Simulation summary

compound, symmetry, case, method, remark, N2 release energy [eV per molecule]
Li17Zn15N16, Cmm2, "species: N2, start: crystal", DFT (r2SCAN), the crystal is unstable, -2.29